BEEF-vdW predicts that a 2D sheet of WSnS2Se2 has a density of states N(E) averaged over approximately E_F ± 0.4 eV of 0.365 states/eV per atom.

r2SCAN gives the (11-20) PtAg3 surface [R-3m] (d_slab = 5.6 Å) a vacuum work function of 4.24 eV.